First-principles data

- diamond (C), Ir substitutional, [defect] = 1×10²⁰ cm⁻³, q = +1, ignoring scattering from mobile carriers: PBEsol (partly with r2SCAN force constants) + T-matrix and Boltzmann transport (remark: the same calculation in r2SCAN missed its lab check on dopants that give free carriers; from a small supercell, whose images affect the defect strongly) mean defect-induced phonon scattering rate at 4 THz 130 ns⁻¹, mean defect-induced phonon scattering rate at 6 THz 170 ns⁻¹, mean defect-induced phonon scattering rate at 8 THz 52 ns⁻¹, mean defect-induced phonon scattering rate at 12 THz 45 ns⁻¹, mean defect-induced phonon scattering rate at 16 THz 100 ns⁻¹, mean defect-induced phonon scattering rate at 24 THz 110 ns⁻¹
- CoSi (P2<sub>1</sub>3), Co-on-Si antisite defect: RPBE + dilute-defect thermodynamics (remark: not checked against measurements) effective E<sub>f</sub> of the defect in stoichiometric material at low T 1.15 eV
- imidazole adsorbed on amorphous SiO2 with 2.1 OSiMe3 and 2.1 OH per nm², coverage 0.69 per nm², intact: RPBE-D3//r2SCAN+rVV10 (remark: not checked against measurements; distant slab atoms move, so it may depend on the cell's size; one small patch, and a learned potential made the glass; the surface is metastable, as it has a lower form) electronic adsorption energy ΔE<sub>ads</sub>, exothermic negative -0.74 eV
- Ia-3 phase of In<sub>2</sub>O<sub>3</sub> in which fluorine substitutes for 4.17% of the oxygen atoms (1.9×10²¹ dopants per cm³), neutral dopants in a periodic supercell, undoped r2SCAN lattice parameters, without SOC: TASK on r2SCAN geometries (remark: not checked against measurements) valence band edge shift due to doping (lowest split component) -0.101 eV, lowest-sublevel spectral weight of the split valence band edge E<sub>v</sub> 36 %, ΔE on doping of the 2nd-lowest split VBM level -0.021 eV, spectral weight of the second-lowest sublevel of the split valence band edge 59 %